Computed values

the reaction MoOI2* → MoOI* + I* on Si-terminated hexagonal MoSi2(10-11); rev-vdW-DF2 (remark: this method missed its lab check; the barrier may be too low, as DFT didn't follow the whole path); activation barrier from the adsorbed reactant 0.72 eV
Ru(0001) (clean surface), surface Ru atom (bonded to H and 9 Ru, and to C of the adsorbate; level with the adsorbate-free surface's top heavy atom; one of 3 alike) beside reacted GaEt3 (split into C2H5Ga (on Ru) and 2 × C2H5 (on Ru)), θ = 0.99 nm⁻²; PBEsol ΔSCF on r2SCAN+rVV10 geometries (remark: its lab check passed, but had no case like this; other products may be lower); core-level Ru 3d5/2 binding energy (from the Fermi level, calibrated to one measured line) 279.78 eV; core-level Ru 3d5/2 binding-energy shift (relative to the substrate's own line) -0.21 eV
the reaction Ta(NH2)(HI)I2* → Ta(NH2)I2* + HI* on N-terminated ε-TaN(10-11); harmonic transition-state theory on optB88-vdW//rev-vdW-DF2 (remark: the same calculation in rev-vdW-DF2 missed its lab check on barriers; the saddle is mainly another motion than the bond's breaking; further bonds break past the saddle); log10 of the forward rate constant in s⁻¹ (200 °C) 12.2; log10 of the forward rate constant in s⁻¹ (300 °C) 12.3; log10 of the forward rate constant in s⁻¹ (400 °C) 12.4; log10 of the backward rate constant in s⁻¹ (300 °C, per site at unit coverages) 6.5
loss of CO from GaCl3(CO) to give GaCl3 in the gas phase; r2SCAN-D4//ωB97X-D3(BJ) (remark: not checked against measurements); bond dissociation energy at 0 K 0.36 eV
copper interstitial in amorphous InGaZnO4, q = +1, mean over supercells; PBEsol on r2SCAN geometries (remark: not checked against measurements; a learned potential made the glass; a lower path may be missing); barrier to migrate 10 Å from its lowest site 1.74 eV
(10-10) surface of fluorinated wurtzite-type ZnO, 11.9 F atoms/nm², reaction Zn* + F* + Hdmae(g) → Zn(dmae)* + HF(g) (dmae = 2-dimethylaminoethoxide) at a top Zn atom (originally bonded to 4 F and 1 O), periodic surface cell, 1.34 nm² in area; rev-vdW-DF2//r2SCAN+rVV10 (remark: not checked against measurements; the surface is metastable, as it has a lower form); reaction energy of the ligand's uptake -1.00 eV
hydroxylated α-cristobalite SiO2(101) with 4.9 single silanols per nm², reaction O-Si(nPr)(OMe)2* + H2O + H2O → O-Si(nPr)(OH)(OMe)* + MeOH + H2O (co-reactant's ligand exchange; following O-H* + Si(nPr)(OMe)3 → O-Si(nPr)(OMe)2* + MeOH; the grafted Si is bonded to one O of the surface), slab model with a 1.63 nm² lateral cell; r2SCAN+rVV10 (remark: this method missed its lab check on barriers); activation barrier (from the adsorbed state) 1.29 eV; transition-state energy (relative to the separated reactants) 0.05 eV; reverse barrier (from the adsorbed products) 1.08 eV; overall barrier (largest rise from any state to a later one, desorption included) 1.30 eV
gas-phase reaction AlH(CH3)F → Al(CH3) + HF; transition-state theory on r2SCAN-D4//PBE0-D3(BJ) with Lindemann falloff (remark: the same calculation in ωB97M-V missed its lab check on main-group rates; the saddle lies below the separated products); log10 of the rate constant in s⁻¹ (300 °C, in 100 Pa of N2) -15.6
a-InGaZnO4 (cooling rate 270 K/ps), Zn atom (bonded to 4 O and 1 H; to 5 O without the defect; 1.80 Å from the defect) at an O vacancy holding one H (charge +1; as H on metal; the missing O was bonded to 2 In, 1 Ga and 1 Zn; nearest metals In at 2.0 Å, Zn at 2.2 Å, In at 2.8 Å, Ga at 3.3 Å and Ga at 3.5 Å); LAK on r2SCAN geometries (remark: such values missed their lab check; a learned potential made the glass; includes a lasting rearrangement of the glass); quadrupole coupling C_Q of ⁶⁷Zn -12.6 MHz
amorphous multicomponent oxide with In, Ga and Zn cations in a mole ratio of 4:2:3, Zn atom (bonded to 4 O; 3.51 Å from the defect) at an O vacancy (charge +2; the missing O was bonded to 2 In and 2 Ga; nearest metals Ga at 2.3 Å, In at 2.3 Å, Ga at 2.6 Å, In at 2.6 Å and In at 3.4 Å); LAK on r2SCAN geometries (remark: such values missed their lab check; a learned potential made the glass); quadrupole coupling C_Q of ⁶⁷Zn -21.2 MHz
gaseous Ta(NH2)2⁺, triplet, cation of: diamidotantalum; ωB97X-D3(BJ) (remark: a ground state's spin is unsure); zero-point energy 1.361 eV; lowest harmonic wavenumber 52 cm-1; highest harmonic wavenumber 3601 cm-1
surface reaction cyclo[CH2CH2CH2CH2CH2CH2](ads) → cyclo[CH2CH2CH2CH2CH2CH](ads) + H(ads) on Rh(211); rev-vdW-DF2 (remark: not checked against measurements); reaction energy (each species adsorbed separately) -0.18 eV
Σ37 (750)[001] symmetric tilt grain boundary in bcc W; DFT-r2SCAN (remark: this method missed its lab check); grain boundary energy 2.321 J/m²; excess volume per area 0.21 Å
loss of CO from RhBr(CO) to give RhBr in the gas phase; r2SCAN-D4//ωB97X-D3(BJ) (remark: not checked against measurements); bond dissociation energy at 0 K 2.28 eV
V_O–2F complex near the interface of a-HfO2 on a-InGaZn4O7, distance from interface 1 into the amorphous InGaZn4O7: 0.6 Å; DFT-HSE06 (remark: one site in one model); net spin moment (charge state 0) 0.00 μB
the aqueous equilibrium [Pt(H2O)4]²⁺ + C2H4NO2⁻ ⇌ [Pt(C2H4NO2)(H2O)2]⁺ + 2 H2O, ligand, in any protonation state: glycinate; r2SCAN-D4/SMD//B3LYP-D4 with 12 explicit outer waters (remark: the same calculation in ωB97M-V/SMD missed its lab check; the method's mean absolute error on like measurements is 1.9 log units); log10 of the binding constant at 25 °C 16.7
gallium(III) nitride, interstitial Ti, M_tot = 1 μ_B at q = +3, M_tot = 2 μ_B at q = +2; DD-r2SCAN (remark: such values missed their lab check); vertical emission energy if radiative (electron capture at charge +3) 0.56 eV; vertical photoionization energy (electron release from charge +2) 2.49 eV; vertical emission energy if radiative (hole capture at charge +2) 1.20 eV; vertical photoionization energy (hole release from charge +3) 3.13 eV
Cr + Lu system (two neutral atoms in free space), state: lowest found, energy reference: free atoms; scalar-relativistic LDA (remark: not checked against measurements); interaction energy (0.3 Å apart) 9439.6 eV; interaction energy (0.35 Å apart) 6268.8 eV; interaction energy (0.4 Å apart) 4247.3 eV; interaction energy (0.45 Å apart) 2938.7 eV; interaction energy (0.5 Å apart) 2086.5 eV; interaction energy (0.6 Å apart) 1120.2 eV
4H-silicon carbide, Ge atom occupying a Si lattice site next to a vacancy on the C sublattice, 4H polytype, charge +1, spin 1/2, on the hexagonal site of Si and the quasi-cubic site of C, about Cs symmetry, nucleus: Ge with 3 C at 1.95 to 2.01 Å, part of the defect, 3.12 Å from the atom with the most spin; DFT-HSE06 (remark: the isotropic part lacks core polarization); isotropic ⁷³Ge hyperfine coupling a -85.0 MHz; axial ⁷³Ge hyperfine coupling b (A∥ = a + 2b) -7.25 MHz
copper in Fm-3m, No. 225, freestanding 0.62-nm-thick (111)-oriented thin film, 3 layers of atoms, upper face decorated with ordered chlorine adatoms at an areal density of 9 nm⁻²; PBEsol on rescaled r2SCAN geometries; largest atomic magnetic moment 0.00 μB
Sn at the Σ3 (111)[1-10] symmetric tilt grain boundary of bcc Mo, replacing the least crowded molybdenum atom, one solute atom for every 0.69 nm²; DFT-r2SCAN (remark: this method missed its lab check); segregation energy from a substitutional site in bulk Mo (negative if bound) -1.13 eV
neighbouring S vacancies within a single S atomic plane of free-standing monolayer 1T-HfS2; r2SCAN+rVV10 + spin-orbit coupling (remark: a shallow level, mostly set by the cell's size; depends on the cell's size; such values missed their lab check); transition level above valence band (+2/+1) 0.97 eV; transition level below conduction band (+2/+1) 0.59 eV; transition level relative to the vacuum level (+2/+1) -5.67 eV; transition level above valence band (+1/0) 1.32 eV; transition level below conduction band (+1/0) 0.24 eV; transition level relative to the vacuum level (+1/0) -5.32 eV
monoclinic (P21/c) Hf0.5Zr0.5O2 with Lu on 6.25% of the cation sites and compensating vacancies on 1.56% of the O sites, clamped to the polar phase's (001) plane at 0% biaxial strain, in its own lowest orientation, one quasi-random Hf15Zr15Lu2O63 cell; r2SCAN+rVV10; effective coordination number of Lu 6.3; mean bond length of Lu 2.200 Å; effective coordination number of Hf 6.7; mean bond length of Hf 2.125 Å; effective coordination number of Zr 6.6; mean bond length of Zr 2.137 Å
cobalt monosilicide in P2_13, No. 198, Co antisite on the Si site; RPBE + dilute-defect thermodynamics with r2SCAN vibrations (remark: not checked against measurements; the vibrations' electronic state is unsure); log10 of the equilibrium concentration per lattice site at 400 °C (stoichiometric crystal) -8.3; log10 of the equilibrium concentration per lattice site at 400 °C (0.2 at.% excess Co) -2.7; log10 of the equilibrium concentration per lattice site at 400 °C (0.2 at.% excess Si) -19.4